At the r2SCAN+rVV10 level, ZnSiN<sub>2</sub> (010) [Pna2<sub>1</sub>] grown on TaON (100) [P2<sub>1</sub>/c] shows a separation work of 2.94 J/m^2, a shortest interfacial contact distance of 1.64 Å and a potential step due to the interface dipole of -0.949 eV.

According to r2SCAN+rVV10, CuAl<sub>2</sub> (211) [I4/mcm] grown on Bi<sub>2</sub>O<sub>2</sub>Se (112) [I4/mmm] (remark: this method failed a lab check: work of separation) has a separation work of 1.63 J/m^2.

According to r2SCAN+rVV10, InGaO<sub>3</sub> (0001) [P6<sub>3</sub>/mmc] grown on CuInSe<sub>2</sub> (101) [I-42d] has a separation work of 0.658 J/m^2, a shortest interfacial contact distance of 2.09 Å and a potential step due to the interface dipole of -0.243 eV.

At the r2SCAN+rVV10 level, P63/mmc LaSeF(10-10) on Fm-3m CaSe(100) shows a separation work of 0.703 J/m^2, a shortest interfacial contact distance of 2.16 Å and a potential step due to the interface dipole of 0.400 eV.

According to r2SCAN+rVV10, InP (110) [F-43m] grown on Na<sub>2</sub>HgO<sub>2</sub> (110) [I4/mmm] has a separation work of 0.558 J/m^2, a shortest interfacial contact distance of 2.21 Å and a potential step due to the interface dipole of 2.43 eV.

At the r2SCAN+rVV10 level, TiO<sub>2</sub> (101) [I4<sub>1</sub>/amd] grown on InP (110) [F-43m] shows a separation work of 0.181 J/m^2, a shortest interfacial contact distance of 1.63 Å and a potential step due to the interface dipole of 0.907 eV.

At the r2SCAN+rVV10 level, Nb<sub>2</sub>Se<sub>9</sub> (001) [P-1] grown on LaOF (001) [P4/nmm] shows a separation work of 0.334 J/m^2, a shortest interfacial contact distance of 2.54 Å and a potential step due to the interface dipole of -1.20 eV.

According to r2SCAN+rVV10, Na (110) [Im-3m] grown on HoAs (100) [Fm-3m] has a separation work of 0.694 J/m^2, a shortest interfacial contact distance of 2.87 Å and an interfacial contact potential of -1.10 eV.

At the r2SCAN+rVV10 level, NbN (100) [Fm-3m] grown on SrHCl (001) [P4/nmm] (remark: this method failed a lab check: work of separation) shows a separation work of 0.379 J/m^2.

According to r2SCAN+rVV10, LaInO<sub>3</sub> (001) [Pnma] grown on BAs (110) [F-43m] has a separation work of 2.45 J/m^2, a shortest interfacial contact distance of 1.44 Å and a potential step due to the interface dipole of -2.71 eV.

At the r2SCAN+rVV10 level, CuAl<sub>2</sub> (101) [I4/mcm] grown on Bi<sub>2</sub>MgO<sub>6</sub> (100) [P4<sub>2</sub>/mnm] (remark: this method failed a lab check: work of separation) shows a separation work of 4.52 J/m^2.

At the r2SCAN+rVV10 level, Sb<sub>2</sub>S<sub>3</sub> (100) [Pnma] grown on MgGeP<sub>2</sub> (001) [I-42d] shows a separation work of 0.593 J/m^2, a shortest interfacial contact distance of 2.10 Å and a potential step due to the interface dipole of -0.146 eV.

At the r2SCAN+rVV10 level, IrO<sub>2</sub> (101) [P4<sub>2</sub>/mnm] grown on TiO<sub>2</sub> (101) [P4<sub>2</sub>/mnm] (remark: this method failed a lab check: work of separation) shows a separation work of 3.59 J/m^2.

According to r2SCAN+rVV10, Pd<sub>2</sub>Ge (10-10) [P-62m] grown on W (110) [Im-3m] has a separation work of 4.24 J/m^2, a shortest interfacial contact distance of 2.57 Å and an interfacial contact potential of -0.315 eV.

At the r2SCAN+rVV10 level, C2/m CuAl(001) on Ibam SiSe2(010) (remark: this method failed a lab check: work of separation) shows a separation work of 0.614 J/m^2.

According to r2SCAN+rVV10, CoPt (101) [P4/mmm] grown on Ru (0001) [P6<sub>3</sub>/mmc] has a separation work of 5.00 J/m^2, a shortest interfacial contact distance of 2.63 Å and an interfacial contact potential of -0.0647 eV.

According to r2SCAN+rVV10, P-3m1 HfS2(0001) on P-3m1 CaMg2Bi2(0001) has a separation work of 0.540 J/m^2, a shortest interfacial contact distance of 2.62 Å and a potential step due to the interface dipole of 1.40 eV.

According to r2SCAN+rVV10, TaB<sub>2</sub> (10-12) [P6/mmm] grown on YGe<sub>3</sub> (010) [Cmcm] has a separation work of 3.61 J/m^2, a shortest interfacial contact distance of 2.22 Å and an interfacial contact potential of -0.930 eV.

According to r2SCAN+rVV10, I4/mcm Ta2B(001) on Cmcm Sr3Sn2O7(100) (remark: this method failed a lab check: work of separation) has a separation work of 1.27 J/m^2.

At the r2SCAN+rVV10 level, P-3m1 Co2AlSi2(01-11) on I4/mmm BaO2(001) (remark: this method failed a lab check: work of separation) shows a separation work of 2.38 J/m^2.

At the r2SCAN+rVV10 level, AlInN<sub>2</sub> (110) [Pmc2<sub>1</sub>] [wurtzite (10-10)] grown on Sr<sub>2</sub>NBr (0001) [R-3m] shows a separation work of 0.322 J/m^2, a shortest interfacial contact distance of 2.90 Å and a potential step due to the interface dipole of 0.527 eV.

According to r2SCAN+rVV10, P63/mmc InGaO3(10-12) on F-43m GaN(110) has a separation work of 2.44 J/m^2, a shortest interfacial contact distance of 1.86 Å and a potential step due to the interface dipole of 1.50 eV.

At the r2SCAN+rVV10 level, CoAl (110) [Pm-3m] grown on FePt (001) [P4/mmm] shows a separation work of 4.49 J/m^2, a shortest interfacial contact distance of 2.27 Å and an interfacial contact potential of 0.510 eV.

According to r2SCAN+rVV10, Fm-3m Pt(100) on P63/mmc MnBi(10-10) has a separation work of 2.84 J/m^2, a shortest interfacial contact distance of 2.51 Å and an interfacial contact potential of 1.40 eV.

According to r2SCAN+rVV10, Fm-3m Al(110) on P-4m2 InGaP2(112) [zincblende (110)] (remark: this method failed a lab check: work of separation) has a separation work of 1.22 J/m^2.

According to r2SCAN+rVV10, TaS<sub>2</sub> (0001) [P6<sub>3</sub>/mmc] grown on RuO<sub>2</sub> (101) [P4<sub>2</sub>/mnm] has a separation work of 0.423 J/m^2, a shortest interfacial contact distance of 2.63 Å and an interfacial contact potential of 0.787 eV.

At the r2SCAN+rVV10 level, WC (10-11) [P-6m2] grown on NbN (10-11) [P-6m2], coincidence cell 2 shows a separation work of 6.57 J/m^2, a shortest interfacial contact distance of 2.16 Å and an interfacial contact potential of 0.595 eV.

At the r2SCAN+rVV10 level, Fm-3m NiSi2(110) on I4/mcm CoSn2(100) shows a separation work of 1.33 J/m^2, a shortest interfacial contact distance of 2.53 Å and an interfacial contact potential of 0.266 eV.

At the r2SCAN+rVV10 level, CdCN<sub>2</sub> (01-12) [R-3m] grown on LuNiSb (110) [F-43m] shows a separation work of 1.47 J/m^2, a shortest interfacial contact distance of 2.10 Å and a potential step due to the interface dipole of 0.0746 eV.

According to r2SCAN+rVV10, P6/mmm LaCu2(10-11) on R-3m Ba3V2O8(01-12) (remark: this method failed a lab check: work of separation) has a separation work of 0.945 J/m^2.

According to r2SCAN+rVV10, ZrNi<sub>3</sub> (0001) [P6<sub>3</sub>/mmc] grown on YAg (110) [Pm-3m], coincidence cell 3 has a separation work of 3.08 J/m^2, a shortest interfacial contact distance of 2.53 Å and an interfacial contact potential of 1.30 eV.

According to r2SCAN+rVV10, VRh<sub>3</sub> (100) [Pm-3m] grown on CdO (100) [Fm-3m] (remark: this method failed a lab check: work of separation) has a separation work of 2.76 J/m^2.